PET-OMAD-S (machine-learned potential) run on P₄Te₃ (space group R-3m) finished: E_f = 0.16 eV per atom
LDA run on chalcopyrite MgSiAs₂ finished: E_f = -0.29 eV per atom
r2SCAN run on TaNb₅N₆ (space group P-62m) finished: E_f = -1.30 eV per atom
HSE06 run on CaCu₂ (space group Imma) (remark: doubtful: it includes the strain energy of another functional's geometry) finished: E_f = -0.09 eV per atom
r2SCAN-L run on LuSbSe (space group I4/mmm) finished: E_f = -1.26 eV per atom
r2SCAN run on HfTi2Ga (space group P4/mmm) finished: E_f = -0.30 eV per atom
vdW-DF3-opt2 run on TiMoS2Se2 (space group P-6m2) finished: E_f = -1.02 eV per atom
HSE06 run on LaLi₅F₈ (space group I-4m2) finished: E_f = -3.33 eV per atom
MS2 run on In₃NAsSb (space group P3m1) (remark: doubtful: it includes the strain energy of another functional's geometry) finished: E_f = 0.18 eV per atom
r2SCAN run on MgCdSeS (space group I4₁md) finished: E_f = -1.11 eV per atom
OFR2 run on Be₂Cd₃S₃Se₂ (space group R3m) (remark: doubtful: it includes the strain energy of another functional's geometry) finished: E_f = -0.69 eV per atom
HSE06 run on CaMg₆Y (space group P4/mmm) finished: E_f = -0.05 eV per atom
r2SCAN run on Mg₃ZnO₄ (space group P-43m) finished: E_f = -2.59 eV per atom
HSE06 run on CrGeN₂ (space group P6₃/mmc) finished: E_f = 0.40 eV per atom
HSE06 run on YRu₂P₂ (space group I4/mmm) finished: E_f = -1.27 eV per atom
LDA run on CuHg₂GaTe₄ (space group I-42m) (remark: doubtful: it includes the strain energy of another functional's geometry) finished: E_f = -0.18 eV per atom
LAK run on InAl₄NAs₄ (space group R3m) (remark: doubtful: it includes the strain energy of another functional's geometry) finished: E_f = -0.50 eV per atom
RPA@r2SCAN run on TiMnRhSi (space group F-43m) finished: E_f = -0.73 eV per atom
PET-OMat-S (machine-learned potential) run on Mg₃Rh₂Ir (space group Cmmm) finished: E_f = -0.37 eV per atom
MACE-MPA-0 (machine-learned potential) run on beta-MoGe₂ (space group I4/mmm) finished: E_f = -0.15 eV per atom
rSCAN run on CaLaAgTe₃ (space group P2₁/m) (remark: doubtful: it includes the strain energy of another functional's geometry) finished: E_f = -1.44 eV per atom
optB86b-vdW run on Sr₂LaTaSe₆ (space group R-3) (remark: doubtful: it includes the strain energy of another functional's geometry) finished: E_f = -1.49 eV per atom
HSE06 run on LaCu₅ (space group F-43m) (remark: doubtful: it includes the strain energy of another functional's geometry) finished: E_f = -0.12 eV per atom; vs experiment: LaCu5 (P6/mmm): formation enthalpy = -75.7 kJ/mol (298 K)
PET-MAD-S 1.6 (machine-learned potential) run on Mg₂Ag₆B (space group Fm-3m) finished: E_f = 0.12 eV per atom
PBEsol run on ZrNi₆P₄ (space group P-6m2) finished: E_f = -0.75 eV per atom
r2SCAN+D3(BJ)+SOC run on GaAl₃N₂As₂ (space group Cmm2) finished: E_f = -0.61 eV per atom
vdW-DF3-opt2 run on Sr₂BaBN₃ (space group P4/mmm) finished: E_f = -1.02 eV per atom
revTPSS run on CsNa₂Sb (space group R3m) (remark: doubtful: it includes the strain energy of another functional's geometry) finished: E_f = -0.42 eV per atom
RPA@r2SCAN run on CsKRbIrH6 (space group F-43m) finished: E_f = -0.37 eV per atom
r2SCAN run on Sc₃RuRh₂Ga₃ (space group P-62m) finished: E_f = -0.83 eV per atom
HSE06 run on Ni2WCu (space group P4/mmm) (remark: doubtful: it includes the strain energy of another functional's geometry) finished: E_f = 0.13 eV per atom
SCAN+rVV10 run on BeHgS2 (space group Pmc21) finished: E_f = -0.70 eV per atom